DFT results

Calculations on SrCa₂Se₃ [P3̄m1, #164] (at 600 K) with r2SCAN+rVV10 yield a median mean free path (MFP) of heat-conducting phonons of 13 nm, a median heat-carrier speed of 2.3 km/s and a median τ of heat-carrying phonons of 5.9 ps. With DFT (r2SCAN), we obtain for langasite-type Ca₃Al₃NbSi₂O₁₄ (at 300 K) a median mean free path (MFP) of heat-conducting phonons of 1.7 nm, a median heat-carrier speed of 2.1 km/s and a median τ of heat-carrying phonons of 0.89 ps.